Computed values

Formula & Symmetry & System & Functional & Remark & Result \\
\hline
FeGa & Pm-3m & - & PBEsol+DMFT & - & largest lasting moment of a d shell in the paramagnet 0.737 μB; largest instantaneous moment of a d shell 1.838 μB; mass enhancement of the quasiparticles 1.881 \\
B2PAs & I-42d & - & GFN1-xTB (tight binding) & - & elastic Debye temperature 788.0 K \\
post-aragonite CaCO₃ & - & - & DFT-r2SCAN & doubtful & mean electron effective mass 1.84 m_e \\
orthorhombic LaCu₂BiO₂S₂ & No. 35 & - & DFT-PBEsol & - & onset of strong absorption (10 per μm) 1.971 eV; reflectance at 589 nm 37.09 %; refractive index at 589 nm 3.919; extinction coefficient at 589 nm 0.849; refractive index at 193 nm 2.229; extinction coefficient at 193 nm 2.251 \\
tetragonal TaMo₆ & No. 139 & - & EAM (force field) & - & bulk modulus 252 GPa \\
tetragonal FePt₆Zn & No. 123 & - & SevenNet-l3i5 (machine-learned potential) & - & volume 14.9 Å³/atom \\
stannite-type Cu₂ZnSiS₄ & - & -0.8% biaxial strain in the (110) plane & DFT-PBEsol & - & onset of strong absorption (10 per μm) 2.571 eV; reflectance at 589 nm 27.80 %; refractive index at 589 nm 3.220; extinction coefficient at 589 nm 0.176; refractive index at 193 nm 2.478; extinction coefficient at 193 nm 1.789 \\
trigonal In₄Al₂N₅P & No. 156 & - & DFT (LDA) & doubtful: it includes the strain energy of another functional's geometry & formation energy -0.46 eV/atom \\
CsTlIn2ICl3 & Pm & - & DFT-PBEsol & - & bulk modulus 10 GPa \\
MoRuCo & P21/m & - & DFT-HSE06 & doubtful: it includes the strain energy of another functional's geometry & formation energy 0.35 eV/atom \\
Cs2PtF5 & P4/mmm & - & r2SCAN+rVV10 & doubtful: it includes the strain energy of another functional's geometry & formation energy -2.34 eV/atom \\
MnSiN2 & P63/mmc & - & RPA@PBEsol & not the ground state; doubtful: it includes the strain energy of another functional's geometry & formation energy -0.08 eV/atom \\